Calculated properties

- TiO₂:N (rutile, 2 N_O and 1 V_O in 16 formula units), space group Cm, lowest-energy configuration sampled, fully relaxed at zero pressure: HSE06 on r²SCAN+rVV10 geometries (remark: not checked against measurements) computed bandgap energy 3.21 eV
- 180° DW on (314̄0) in wurtzite-type BeO, IDB* inversion domain boundary, kinks every 3½ unit cells, wall step by motion of these kinks, biaxial strain of +4% normal to the c axis: r²SCAN+rVV10 (remark: not checked against measurements; small changes of the gap are unreliable) computed bandgap energy (of a single domain, on the supercell's k-mesh) 7.67 eV, computed bandgap energy (with the walls, on the supercell's k-mesh) 7.58 eV, E_VBM − E_VBM(single domain) 0.05 eV, conduction-band edge shift relative to a single domain -0.03 eV
- ZrO₂, o-phase, Pbca, antipolar, in-plane cell vectors of the polar phase's (001) plane scaled by 0% biaxial strain, own orientation of lowest energy: r²SCAN+rVV10 (remark: not checked against measurements) computed bandgap energy 4.37 eV
- TiO₂:Sc,Cl (rutile, 1 Sc_Ti + 1 Cl_O in 8 f.u.), space group Cm, lowest-energy configuration sampled, fully relaxed at zero pressure: r²SCAN+rVV10 (remark: not checked against measurements) computed bandgap energy 2.38 eV
- HfO₂ (polar orthorhombic, Pca2_1) co-doped with La on 3.12% and Gd on 3.12% of cation sites, with charge-compensating vacancies on 1.56% of the O sublattice, zero external stress, single Hf₃₀LaGdO₆₃ SQS cell, lowest-lying free (unconstrained) switching path found, 32-f.u. cell: HSE06 on r²SCAN+rVV10 geometries (remark: 4f levels left out) computed bandgap energy (at the transition state) 5.19 eV
- tellurium-doped Hf₀.₅Zr₀.₅O₂ in the polar Pca2_1 phase, Te on 12.5% of cation sites, fully relaxed, single Hf₁₄Zr₁₄Te₄O₆₄ SQS: DFT-HSE06 (remark: not checked against measurements) computed bandgap energy (counting any defect levels) 4.28 eV
- perovskite-structured CaZrO₃, (001) film, +1% epitaxial strain, P21/m structure: HSE06 on r²SCAN+rVV10 geometries (remark: not checked against measurements) computed bandgap energy 5.66 eV
- wurtzite Al0.75Sc0.25N with Hf on 6.25% of the cation sites and compensating vacancies on 2.08% of the cation sites, (0001) film at -3% biaxial strain, one quasi-random Al32Sc12Hf3N48 cell: r²SCAN+rVV10 (remark: the same calculation in HSE06 missed its lab check) computed bandgap energy (counting any defect levels) 2.70 eV
- single layer of NbOI₂-type NbOCl₂, relaxed from a polar initial structure: PBEsol with spin-orbit coupling (remark: not checked against measurements) computed bandgap energy 0.77 eV
- wurtzite GaN with Sc on 25% of the cation sites, (0001) film at -1% biaxial strain, one quasi-random Ga36Sc12N48 cell, uniform polarization reversal through the layered hexagonal structure: HSE06 on r²SCAN+rVV10 geometries computed bandgap energy (at the transition state) 3.35 eV
- HfO₂ (polar orthorhombic, No. 29) doped with Al and Nb on 3.12% and 3.12% of the cation sites respectively, stress-free, one Hf₃₀AlNbO₆₄ SQS, homogeneous ferroelectric reversal along the tetragonal-mediated path: HSE06 on r²SCAN+rVV10 geometries (remark: the tetragonal structure is distorted) computed bandgap energy (at the transition state) 4.90 eV
- 180° DW on (101̄0) in wurtzite-type SiC, IDB* boundary on {10-10}, -4% equibiaxial strain ⊥ c: HSE06 on r²SCAN+rVV10 geometries (remark: not checked against measurements; small changes of the gap are unreliable) computed bandgap energy (of a single domain, on the supercell's k-mesh) 2.67 eV, computed bandgap energy (with the walls, on the supercell's k-mesh) 2.81 eV, E_VBM − E_VBM(single domain) -0.04 eV, conduction-band edge shift relative to a single domain 0.10 eV
- carbon-doped HfO₂ in the polar Pca2_1 phase, C on 3.12% of cation sites, zero external stress, single Hf₃₁CO₆₄ SQS cell, lowest-lying free (unconstrained) switching path found, 32-f.u. cell: HSE06 on r²SCAN+rVV10 geometries computed bandgap energy (at the transition state) 4.84 eV
- tetragonal (P42/nmc) HfO2 with V on 6.25% of the cation sites and N on 3.12% of the anion sites, stress-free, one quasi-random Hf30V2O62N2 cell: DFT-PBEsol (remark: not checked against measurements) computed bandgap energy (counting any defect levels) 2.55 eV
- wurtzite AlN with Sc on 16.7% of the cation sites, with the dopants confined to every second basal plane, stress-free, Al40Sc8N48 cell, uniform polarization reversal through the layered hexagonal structure: HSE06 on r²SCAN+rVV10 geometries computed bandgap energy (at the transition state) 3.84 eV
- polar Pca2₁ phase of ZrO₂ with 3.12 cat.% Ba and compensating vacancies on 1.56% of O sites, (111) film with εxx = εyy = -2% in the film plane, one Zr₃₁BaO₆₃ SQS supercell, homogeneous reversal via space group Pbcm, O atoms traversing the cation planes: HSE06 on r²SCAN+rVV10 geometries computed bandgap energy (at the transition state) 5.02 eV
- layered hexagonal AlN alloyed with Ca and Ge (12.5% and 12.5% of the cation sublattice, respectively), flat layers imposed, fully relaxed, single Al₃₆Ca₆Ge₆N₄₈ SQS: HSE06 on r²SCAN+rVV10 geometries (remark: this method missed its lab check) computed bandgap energy (counting any defect levels) 2.97 eV
- wurtzite GaN with Ca on 8.33% of the cation sites and Ge on 8.33% of the cation sites, stress-free, one quasi-random Ga40Ca4Ge4N48 cell: DFT-HSE06 (remark: this method missed its lab check) computed bandgap energy (counting any defect levels) 2.67 eV
- wurtzite-structure AlN containing 25 at.% magnesium and 25 at.% germanium relative to total cations, fully relaxed, single Al₂₄Mg₁₂Ge₁₂N₄₈ SQS: DFT-r2SCAN (remark: the same calculation in HSE06 missed its lab check) computed bandgap energy (counting any defect levels) 2.22 eV
- perovskite-structured SrSnO₃, (111) film, -2% epitaxial strain, P21/c structure: HSE06 on r²SCAN+rVV10 geometries (remark: not checked against measurements) computed bandgap energy 3.89 eV
- polar Pca2₁ phase of HfO₂ with 6.25 cat.% Ca and compensating vacancies on 3.12% of O sites, (001)-oriented film at +2% biaxial strain, single Hf₃₀Ca₂O₆₂ special quasirandom structure: HSE06 on r²SCAN+rVV10 geometries (remark: not checked against measurements) computed bandgap energy (counting any defect levels) 5.11 eV
- TiO₂:In,Cl (rutile, 2 In_Ti + 2 Cl_O in 8 f.u.), lowest arrangement found, stress-free, space group Imma: DFT-PBEsol (remark: not checked against measurements) computed bandgap energy 1.96 eV
- bilayer of α-In2Se3-type Ga2Se3 (fourfold side down) in AbBcA CbBaC stacking, registry given bottom first, anions in caps: HSE06 on r²SCAN+rVV10 geometries (remark: not checked against measurements) computed bandgap energy 0.57 eV
- w-AlN:La with La at 16.7% of cation sites, filling adjacent (0001) cation layers successively, fully relaxed Al₄₀La₈N₄₈ supercell: HSE06 on r²SCAN+rVV10 geometries (remark: this method missed its lab check) computed bandgap energy (counting any defect levels) 2.70 eV
- 180° DW on (112̄0) in wurtzite-type ZnO, armchair domain wall between opposite polarities, +1% biaxial strain transverse to the polar axis: HSE06 on r²SCAN+rVV10 geometries (remark: not checked against measurements; small changes of the gap are unreliable) computed bandgap energy (of a single domain, on the supercell's k-mesh) 2.52 eV, computed bandgap energy (with the walls, on the supercell's k-mesh) 2.53 eV, E_VBM − E_VBM(single domain) 0.02 eV, conduction-band edge shift relative to a single domain 0.03 eV
- layered hexagonal (held flat) AlN with Ga on 33.3% of the cation sites, stress-free, one quasi-random Al32Ga16N48 cell: HSE06 on r²SCAN+rVV10 geometries (remark: this method missed its lab check) computed bandgap energy (counting any defect levels) 3.94 eV
- tetragonal HfO₂:Lu,Ta (P42/nmc, 3.12% Lu and 3.12% Ta relative to all cations), fully relaxed, single Hf₃₀LuTaO₆₄ SQS: DFT-HSE06 (remark: not checked against measurements; the tetragonal cell is distorted, and is tetragonal only on average) computed bandgap energy (counting any defect levels) 5.58 eV
- polar Pca2₁ phase of HfO₂ with 12.5 cat.% Fe and compensating vacancies on 3.12% of O sites, stress-free, one Hf₂₈Fe₄O₆₂ SQS, homogeneous ferroelectric reversal along the tetragonal-mediated path: HSE06 on r²SCAN+rVV10 geometries computed bandgap energy (at the transition state) 3.76 eV
- zinc blende AlN with B on 16.7% of the cation sites, stress-free, one quasi-random Al40B8N48 cell: r²SCAN+rVV10 (remark: the same calculation in HSE06 missed its lab check) computed bandgap energy (counting any defect levels) 3.73 eV
- cerium-doped Hf₀.₅Zr₀.₅O₂ in the polar Pca2_1 phase, Ce on 6.25% of cation sites, (111) film with εxx = εyy = +1% in the film plane, one Hf₁₅Zr₁₅Ce₂O₆₄ SQS supercell, homogeneous reversal, former spacer layers carrying the polarization afterwards and former polar layers acting as spacers: HSE06 on r²SCAN+rVV10 geometries (remark: another path to the same state is lower) computed bandgap energy (at the transition state) 4.09 eV
- wurtzite AlN with Zn on 8.33% of the cation sites and O on 8.33% of the anion sites, zero external stress, single Al₄₄Zn₄N₄₄O₄ SQS cell, lowest-lying free (unconstrained) switching path found, 48-f.u. cell: HSE06 on r²SCAN+rVV10 geometries computed bandgap energy (at the transition state) 4.61 eV
- perovskite-structured SrTiO₃, (001) film, -3% epitaxial strain, I4cm structure: DD-PBE0 on r²SCAN+rVV10 geometries (remark: not checked against measurements) computed bandgap energy 3.81 eV